Computed values

Crystal	System	Method	Remark	Shortest adsorbate-surface Mo-Mo bond length [Å]	Shortest adsorbate-to-substrate F–Mo bond distance [Å]	Longest Mo-F bond length in the adsorbate [Å]
MoF2 on C-precovered Mo(110) (10.7 C/nm²)	1.12 nm² cell	rev-vdW-DF2	the surface itself rearranges; the layer rearranges into a higher form than its reference, and a lower one may exist; the layer has a lower arrangement that the search missed; may include a further rebuilding of the surface	2.64	2.02	2.35